Calculated properties

triclinic Bi5O14Sb3 (space group P-1) by TPSS (remark: doubtful: it includes the strain energy of another functional's geometry) => formation energy per atom -1.28 eV/atom
Pt2AgZn2 (space group P4/mbm) by PET-MAD-S 1.6 (machine-learned potential) => formation energy per atom -0.42 eV/atom